Simulation summary

According to RS-DDH+SOC, Ag$_2$BiGaSe$_4$ [I$\bar{4}$, #82] has a computed lowest direct band-gap energy E$_{dir}$ of 1.479 eV.

According to PET-OMAD-S+D3(BJ) (machine-learned potential), In$_2$GaAl$_2$N$_5$ [I$\bar{4}$m2, #119] has an atomic volume of 12 Å³/atom.

According to DFT (PBEsol), CrTiSiC$_3$ [P3m1, #156] (constrained to the WTiSiC$_3$ lattice) has a magnetic moment per atom of 0.3 μ_B/atom.

At the RPA@r²SCAN level, tetradymite Bi$_2$Te$_2$S shows a formation energy of -0.3 eV atom⁻¹.